We ran LAK with a full core hole on r2SCAN geometries on an O atom (neighbours Zn at 2.09 Å (which has 4 O), In at 2.11 Å (5 O), In at 2.16 Å (5 O), In at 2.21 Å (6 O)) in amorphous In-Zn-O with In:Zn = 5:1 (quenched sample no. 6, free of defects, convolved with a 1 eV broadening function, energies calibrated on the observed peak of ZnO) (remark: not checked against measurements; a learned potential made the glass) and found that its σ<sub>peak</sub> (O K-edge absorption, 1st of 2 peaks) is 0.92 Mb and its cross section at the 2nd of 2 maxima in the O K-edge NEXAFS is 0.94 Mb.

When an O atom (neighbours Zn at 1.93 Å (which has 4 O), Zn at 1.93 Å (4 O), In at 2.02 Å (4 O)) in amorphous In-Zn-O with In:Zn = 1:3 (quenched sample no. 6, free of defects, convolved with a 1 eV broadening function, energies calibrated on the observed peak of ZnO) is calculated with r2SCAN with a full core hole (remark: not checked against measurements; a learned potential made the glass), the σ<sub>peak</sub> (O K-edge absorption, 1st of 2 peaks) is 1.04 Mb and the cross section at the 2nd of 2 maxima in the O K-edge NEXAFS is 0.41 Mb.

We ran r2SCAN with half a core hole on an O atom (neighbours Ga at 1.82 Å (which has 4 O), Ga at 1.90 Å (4 O), Zn at 2.03 Å (4 O)) in amorphous Ga-Zn oxide (Ga:Zn = 5:1) (defect-free, quenched sample 4, 1 eV broadening, energy scale calibrated to ZnO's measured peak) (remark: not checked against measurements; a learned potential made the glass) and found that its σ<sub>peak</sub> (O K-edge absorption, 1st of 3 peaks) is 1.12 Mb, its cross section at the 2nd of 3 maxima in the O K-edge NEXAFS is 1.04 Mb and its σ<sub>peak</sub> (O K-edge XAS, peak 3 of 3) is 0.48 Mb.

We ran LAK with a full core hole on r2SCAN geometries on an O atom (neighbours Zn at 1.99 Å (which has 4 O), Zn at 2.02 Å (5 O), Zn at 2.06 Å (4 O), In at 2.22 Å (6 O)) in amorphous In-Ga-Zn oxide (In:Ga:Zn = 2:1:1) (defect-free, quenched sample 6, 1 eV broadening, energy scale calibrated to ZnO's measured peak) (remark: not checked against measurements; a learned potential made the glass) and found that its σ<sub>peak</sub> (O K-edge absorption, 1st of 3 peaks) is 1.47 Mb, its cross section at the 2nd of 3 maxima in the O K-edge NEXAFS is 0.67 Mb and its σ<sub>peak</sub> (O K-edge XAS, peak 3 of 3) is 0.45 Mb.

When an O atom (neighbours Ga at 1.88 Å (which has 4 O), Zn at 1.95 Å (4 O), In at 2.16 Å (6 O)) in a-InGaZnO (In:Ga:Zn = 1:1:4) (quenched sample no. 6, free of defects, convolved with a 1 eV broadening function, energies calibrated on the observed peak of ZnO) is calculated with r2SCAN with a full core hole (remark: not checked against measurements; a learned potential made the glass), the σ<sub>peak</sub> (O K-edge absorption, 1st of 2 peaks) is 1.10 Mb and the cross section at the 2nd of 2 maxima in the O K-edge NEXAFS is 0.71 Mb.

When an O atom (neighbours Ga at 1.81 Å (which has 4 O), Ga at 1.86 Å (4 O), Ga at 2.11 Å (5 O)) in amorphous In-Ga oxide (In:Ga = 1:5) (defect-free, quenched sample 6, 1 eV broadening, energy scale calibrated to ZnO's measured peak) is calculated with r2SCAN with a full core hole (remark: not checked against measurements; a learned potential made the glass), the σ<sub>peak</sub> (O K-edge absorption, 1st of 3 peaks) is 1.11 Mb, the cross section at the 2nd of 3 maxima in the O K-edge NEXAFS is 0.90 Mb and the σ<sub>peak</sub> (O K-edge XAS, peak 3 of 3) is 0.46 Mb.

When an O atom (neighbours In at 2.14 Å (which has 6 O), In at 2.14 Å (6 O), In at 2.16 Å (6 O), In at 2.26 Å (6 O)) in amorphous In-Zn oxide (In:Zn = 2:1) (defect-free, quenched sample 8, 1 eV broadening, energy scale calibrated to ZnO's measured peak) is calculated with r2SCAN with a full core hole (remark: not checked against measurements; a learned potential made the glass), the σ<sub>peak</sub> (O K-edge absorption, 1st of 2 peaks) is 0.99 Mb and the cross section at the 2nd of 2 maxima in the O K-edge NEXAFS is 1.00 Mb.

We ran LAK with a full core hole on r2SCAN geometries on an O atom (of a hydroxyl; neighbours Zn at 1.99 Å (which has 4 O), Zn at 2.01 Å (4 O), Zn at 2.04 Å (4 O); H at 0.971 Å; 0.97 Å from the defect) at interstitial H (charge +1; as a hydroxyl; nearest metals Zn at 2.5 Å, Zn at 2.5 Å, Zn at 2.6 Å, Ga at 3.1 Å and In at 3.6 Å) in a-InGaZnO (In:Ga:Zn = 1:3:6) (1 eV smearing, energy calibration from the experimental ZnO peak position) (remark: not checked against measurements; a learned potential made the glass; includes a lasting rearrangement of the glass) and found that its σ<sub>peak</sub> (O K-edge absorption, 1st of 3 peaks) is 1.20 Mb, its cross section at the 2nd of 3 maxima in the O K-edge NEXAFS is 1.19 Mb and its σ<sub>peak</sub> (O K-edge XAS, peak 3 of 3) is 0.44 Mb.